bare α-Al2O3(1-102), etch step *Al + *OH + HF(g) → *Al-F + H2O(g) (HF turning OH into H2O; once the site has reacted with 1 HF), 1.22 nm² cell by HSE06-D3(BJ)//r2SCAN+rVV10 (remark: not checked against measurements; a better way to the gas may need less) -> energy required to desorb the volatile reaction product 2.42 eV
bare NiSi (010) substrate (Pnma axes, b < a, c), surface Ni atom (bonded to 4 Si, and to I and Hf of the adsorbate; 0.2 Å above the adsorbate-free surface's top heavy atom) beside reacted HfI4 (split into HfI2 (on Ni and Si), I (on Ni) and I (on Si)), coverage 0.89 per nm² by r2SCAN+rVV10 (remark: the thin slab distorts; the surface is metastable, as it has a lower form; other products may be lower) -> Ni-Si bond length (min) 2.28 Å, maximum Ni–Si bond length 2.38 Å, surface–adsorbate Ni–I bond length 2.69 Å, surface–adsorbate Ni–Hf bond length 2.81 Å
beta-Ga₂O₃, lithium at an interstitial site paired with substitutional lithium on the gallium site (Liᵢ–Li_Ga), charge 0, spin 1/2, on the Ga site with 4 O at a mean 1.84 Å, about C1 symmetry, nucleus: O with 3 Ga at 1.85 to 1.99 Å, 2.5 Å from the atom with the most spin by r2SCAN on HSE06 geometries (remark: a lower, rearranged state exists) -> eQV_zz/h at the ¹⁷O nucleus 2.63 MHz, local spin population from Voronoi analysis 0.168 electrons
amorphous oxide of In and Zn in the atomic ratio 5:1, O atom (bonded to 3 In and 1 Zn; 3.14 Å from the defect) at an O vacancy (charge 0; the missing O was bonded to 3 In; nearest metals In at 1.7 Å, In at 1.8 Å, In at 2.1 Å, In at 3.5 Å and In at 3.8 Å) by HSE06 on r2SCAN geometries (remark: such values missed their lab check; a learned potential made the glass; it may ionize in a larger cell) -> C_Q(¹⁷O) 1.43 MHz
CH₃NCH(ads) on RuAl(110) with Al/Ru termination by RPBE//rev-vdW-DF2 (remark: the same calculation in rev-vdW-DF2 missed its lab check) -> ΔE_f (vs. CH₄(g), NH₃(g), H₂(g)) 2.43 eV
germanium interstitial in amorphous Ru₇₀Ta₃₀, relaxed from the largest voids, mean over sites by r²SCAN (remark: a learned potential made the glass) -> Bader charge of Ge at the saddle point of the lowest-barrier hop -0.11 e, Bader volume of Ge at the transition state of the easiest hop 14.0 Å3, local magnetic moment of Ge at the transition state of the lowest-barrier jump 0 μ_B, nearest-neighbour distance of Ge at the saddle point of the lowest-barrier hop 2.37 Å
hydroxylated m-HfO₂(-111) termination (per nm²: 2.3 terminal OH, 2.3 μ-OH, 2.3 H₂O), N atom (bonded to 2 C and Hf, and to Hf of the surface) of intact adsorbed Hf(NMe2)4, coverage 0.76 per nm² by r2SCAN ΔSCF on r2SCAN+rVV10 geometries (remark: its lab check passed, but had no case like this; at best metastable, as a reacted form is lower; a bond of the surface opens) -> BE(N 1s) relative to E_vac of the surface prior to adsorption (single-line experimental calibration) 402.94 eV
aqueous conversion of [Cd(C3H3O4)(H2O)5]⁺ (octahedral, singlet, ligand bound by 1 carboxyl O, protonated at carboxyl O) to [Cd(C3H3O4)(H2O)6]⁺ (pentagonal bipyramidal, singlet, ligand bound by 1 carboxyl O, protonated at carboxyl O), balanced by liquid water; ligand, in any protonation state: malonate by PBE0-D3(BJ)/SMD//B3LYP-D4 with no outer waters (remark: not checked against measurements) -> standard-state Gibbs free energy change (25 °C) 26.7 kJ/mol
ordered Mg₀.₇₅Cd₀.₂₅Te (P-43m), substitutional lanthanum on the cadmium site (La_Cd), an ordered alloy by r2SCAN+rVV10 -> no. of unpaired e⁻ (charge +1) 0.0, no. of unpaired e⁻ (charge 0) 1
Ni-site Ga in amorphous Ni₆₀Nb₄₀, mean over sites by RPBE on r2SCAN geometries (remark: not checked against measurements; a learned potential made the glass; only 2 sites gave a value; sites were chosen for an easy hop of the host's atom) -> E_b(solute–V_Ni), neighbouring pair, positive for attraction 0.14 eV, vacancy-mediated migration barrier into an adjacent Ni vacancy 0.06 eV
C6H5NH2 adsorbed on bare Ru(10-10), coverage 1.09 per nm², intact by r2SCAN+rVV10 -> E_def,surf 0.32 eV, adsorbate strain energy (distortion/interaction analysis) 1.26 eV, interaction energy between the distorted adsorbate and distorted surface -4.89 eV, E_c^nl contribution to E_ads -0.86 eV
a-InGaZnO (In:Ga:Zn = 1:4:1), Ga atom (bonded to 4 O; 2.31 Å from the defect) at interstitial H (charge +1; as a hydroxyl; nearest metals Ga at 2.3 Å, Zn at 2.3 Å, Ga at 2.4 Å, Ga at 2.5 Å and In at 2.8 Å) by LAK on r2SCAN geometries (remark: such values missed their lab check; a learned potential made the glass) -> ⁷¹Ga quadrupolar coupling constant C_Q -14.5 MHz
BN (F-43m), Fe on B's site, net spin 4 μB at charge +1 and 5 μB at charge 0, in a metastable form at charge +1 by HISS (remark: a lower electronic state was found; such barriers missed their lab check, and real ones can be far lower) -> Marcus-theory energy barrier to hole capture, initial charge 0 0.00 eV
Cl-covered α-cristobalite SiO₂(101) (4.9 Cl atoms/nm²), one impact of a neutral 25 eV Ar atom, incident along the normal, aimed at a point 0.1 Å from the highest Si atom, on a line that passes 0.79 Å from Cl 1.9 Å above the top and 0.10 Å from Si at the top, slab at 0 K, at the moment of the greatest force on the projectile by PBEsol on r2SCAN geometries (remark: not checked against measurements; one trajectory, not a mean) -> E_pot relative to the resting slab plus the isolated projectile 10.03 eV
clean Pt(111) surface, Zn atom (in C2H5Zn; bonded to C, and to 3 Pt of the surface) of the adsorbed product of the step ZnEt2 → ZnEt* + Et*, coverage 0.94 per nm² by r2SCAN ΔSCF on r2SCAN+rVV10 geometries (remark: its lab check passed, but had no case like this; the program warned about the relaxation's electronic state; its calibration, in a metal, may not carry over; the product may have lower forms) -> Zn 2p3/2 core-level binding energy (CLBE, Fermi-level reference, aligned to one measured peak) 1020.62 eV
Ge(111), with one H on each top Ge atom, etch step (*Ge)3GeCl + Cl2(g) → (*Ge)2GeCl2 + *GeCl (Cl2 breaking the Ge-Ge back bond), 1.25 nm² cell by HSE06-D3(BJ)//r2SCAN+rVV10 (remark: not checked against measurements; a ligand bridges two atoms, which the equation doesn't show; other bonds change too) -> relative energy of the product (separated reactants = 0) -0.36 eV
rock-salt MgO, arsenic at an interstitial site (Asᵢ), charge -1, no free-carrier scattering, 1e20 defects/cm³ by r2SCAN + T-matrix and Boltzmann transport (remark: this method missed its lab check on dopants that give free carriers; the defect's scattering is probably a little low) -> average inverse relaxation time for phonon-defect scattering at 2 THz 32 ns⁻¹, average inverse relaxation time for phonon-defect scattering at 3 THz 480 ns⁻¹, average inverse relaxation time for phonon-defect scattering at 4 THz 720 ns⁻¹, average inverse relaxation time for phonon-defect scattering at 6 THz 340 ns⁻¹, average inverse relaxation time for phonon-defect scattering at 8 THz 260 ns⁻¹, average inverse relaxation time for phonon-defect scattering at 12 THz 350 ns⁻¹
diamond cubic Si (Fd-3m), Al on Si's site next to Sn on Si's site, net spin 1 μB at charge 0 and 0 μB at charge -1 by DD-r2SCAN (remark: the pair isn't bound at some charges; such values missed their lab check) -> ħΩ (charge 0, 0/-1 configuration coordinate) 23 meV, E(q = -1, R_eq of q = 0) − E(q = -1, R_eq of q = -1) 0.13 eV, S_HR in charge state -1, from the geometry of charge state 0 4.6, ħΩ (charge -1, 0/-1 configuration coordinate) 28 meV, PL band width W(0 K) for electron capture by the 0 state 0.15 eV
decomposition of adsorbed TaF₅ to adsorbed TaF₄ and adsorbed F on aluminum-terminated Al₃Ta(110) with 17.2 preadsorbed aluminum atoms per square nanometer, 1.4 nm² cell by RPBE//rev-vdW-DF2 (remark: the reactant is unbound in this method, so this means little) -> barrier height from the adsorbed reactant to the transition state 0.45 eV
step in which adsorbed AlCl₂ and adsorbed NiCl₂ react to give adsorbed AlCl₃ and adsorbed NiCl on Al-terminated Ni₂Al₃(10-11) by optB88-vdW//rev-vdW-DF2 (remark: the same calculation in rev-vdW-DF2 missed its lab check; the path may rise further; only an estimate, as no saddle converged) -> activation energy E_a (reference: reactants adsorbed separately) 0.50 eV
diffusion of the interstitial C along the Σ11 (113)[1-10] symmetric tilt grain boundary in fluorite CoSi2 by r²SCAN (remark: not checked against measurements; the defect's lowest form includes an antisite, and might come apart; some host atoms leave their sites in the lowest form) -> defect segregation energy with respect to bulk CoSi₂ (negative = bound) -0.84 eV
gas-phase proton-transfer reaction WO(CH₃O)₂Cl₂ + CH₃OH → WO(CH₃O)₃Cl + HCl by PBE0-D3(BJ)//ωB97X-D3(BJ) (remark: the same calculation in ωB97M-V missed its lab check on transition metals' reaction enthalpies) -> ΔH_r(T = 298 K) 13.6 kJ/mol
N₃Ta₄ (I4/mmm), rhenium diffusing interstitially, vacancy-ordered rock-salt structure by RPBE on r2SCAN geometries (remark: not checked against measurements) -> migration energy for three-dimensional diffusion 2.49 eV, solution energy at the highest saddle point, relative to bulk Re 10.37 eV
bare GaN(10-10), gain peak (mostly the antisymmetric C-H stretch of CH3 bonded to N; the 2nd highest in wavenumber of 3 such) in the infrared difference spectrum (after less before, reacting groups only, field normal to the surface, 20 cm-1 line width) of the step Hf(NMe2)4 → Hf(NMe2)3* + NMe2*, 1.0 nm² cell by r2SCAN+rVV10 (remark: not checked against measurements; the product may have lower forms) -> increase in infrared intensity per cell (equivalent single line of the same height) 14 km/mol
B1-phase AlN with Li occupying 8.33% and Ti occupying 16.7% of cation sites, stress-free, one quasi-random Al36Ti8Li4N48 cell by PBEsol (remark: the same calculation in r2SCAN+rVV10 missed its lab check) -> total energy difference with respect to the wurtzite phase 33.5 meV per formula unit
O₄SiZr (I4₁/amd), substitutional phosphorus on the silicon site paired with substitutional fluorine on the oxygen site (P_Si–F_O), charge -1, spin 1/2, about C1 symmetry, nucleus: F with 2 Zr at 2.10 to 2.18 Å, 3 O at 2.32 to 2.40 Å and 1 P at 2.40 Å, part of the defect, 2.18 Å from the atom with the most spin by HSE06 (remark: this charge is never the stable one) -> local spin population from Voronoi analysis 0.059 electrons, integrated p spin density inside the atomic PAW sphere 0.009 electrons
a-InGaZnO (In:Ga:Zn = 2:3:1), Ga atom (bonded to 4 O; 3.52 Å from the defect) at an O vacancy holding one H (charge +1; as H on metal; the missing O was bonded to 2 In and 2 Ga; nearest metals Ga at 1.9 Å, Ga at 2.4 Å, In at 2.4 Å, In at 2.8 Å and In at 3.4 Å) by LAK on r2SCAN geometries (remark: such values missed their lab check; a learned potential made the glass) -> ⁷¹Ga quadrupolar coupling constant C_Q -30.6 MHz
2H-MoTe2 (P63/mmc) with Ta on 4.17% of the Mo sites (5.4×10²⁰ cm⁻³), bulk layered crystal, periodic array of neutral dopants, at the undoped r2SCAN+rVV10 lattice, no spin-orbit coupling by HSE06 on r2SCAN+rVV10 geometries (remark: this method missed its lab check; the sampled k-points may miss some valleys) -> optical m* for p-type carriers 1.20 m₀, unscreened plasma frequency 0.788 eV
niobium interstitial in amorphous TiN, relaxed from the largest voids, mean over sites by r²SCAN (remark: a learned potential made the glass) -> Bader charge of Nb at the saddle point of the lowest-barrier hop 1.01 e
V_O in amorphous In-Si-O (In:Si = 5:1 at. ratio), mean over sites, Fermi level at the conduction band minimum, against ½O2 by HSE06 (relaxed in HSE06) (remark: a learned potential made the glass; not checked against measurements; some of its traps are shallow in r2SCAN, and may ionise in a larger cell) -> E_form, charge state 0 3.76 eV
a-InGaZnO (In:Ga:Zn = 1:1:4), O atom (bonded to 1 Ga and 2 Zn; 3.65 Å from the defect) at an O vacancy holding two H (charge +2; as one H on metal and a hydroxyl; the missing O was bonded to 2 In and 2 Zn; nearest metals In at 1.9 Å, Zn at 2.1 Å, Zn at 2.2 Å, Ga at 3.1 Å and In at 3.2 Å) by r²SCAN (remark: such values missed their lab check; a learned potential made the glass) -> C_Q(¹⁷O) 5.13 MHz, η (EFG) 0.44
amorphous In-Ga-Zn oxide (In:Ga:Zn = 10:1:1), O atom (bonded to 2 In and 1 Ga; 3.66 Å from the defect) at an O vacancy holding one H (charge -1; as H on metal; the missing O was bonded to 4 In; nearest metals In at 2.0 Å, In at 2.5 Å, In at 2.5 Å, Ga at 2.7 Å and In at 3.2 Å) by LAK on r2SCAN geometries (remark: such values missed their lab check; a learned potential made the glass; it may ionize in a larger cell; metals trap two of the electrons, and in HSE06 such forms are almost never as stable as charge +1; includes a lasting rearrangement of the glass) -> C_Q(¹⁷O) 4.26 MHz